Task: estimate the r2SCAN + SOC + Boltzmann transport result for MoB-type tungsten monoboride (remark: the same calculation in r2SCAN missed its lab check).
Answer: phonon-limited resistivity at 295 K (along a) 14.5 μΩ cm, phonon-limited resistivity at 295 K (along c) 20.5 μΩ cm and phonon-limited resistivity at 295 K (averaged over directions) 16.0 μΩ cm

Task: estimate the r2SCAN + Boltzmann transport result for MoPt2-type WPt2 (remark: this method missed its lab check).
Answer: phonon-limited resistivity at 295 K (along a) 9.17 μΩ cm, phonon-limited resistivity at 295 K (along b) 19.5 μΩ cm, phonon-limited resistivity at 295 K (along c) 36.6 μΩ cm and phonon-limited resistivity at 295 K (averaged over directions) 16.0 μΩ cm

Task: estimate the RPBE + Boltzmann transport result for MoCo2B4 (Immm) (remark: the same calculation in r2SCAN missed its lab check).
Answer: phonon-limited resistivity at 295 K (along a) 11.7 μΩ cm, phonon-limited resistivity at 295 K (along b) 9.95 μΩ cm, phonon-limited resistivity at 295 K (along c) 15.8 μΩ cm and phonon-limited resistivity at 295 K (averaged over directions) 12.0 μΩ cm